* Ag4 Ba1 O4 Sr1 (I4̄m2, no. 119): DFT-PBE (remark: doubtful: it includes the strain energy of another functional's geometry) formation energy referenced to the I41/amd phases of BaAg₂O₂ and SrAg₂O₂ 4.635 meV atom⁻¹